Calculated properties

When NaPO2F2 (P-1, No. 2) is calculated with r²SCAN, the calculated min. direct gap is 6.10 eV.
When NaCaFeF6 (P321, No. 150) is calculated with r2SCAN+U, the calculated min. direct gap is 4.87 eV.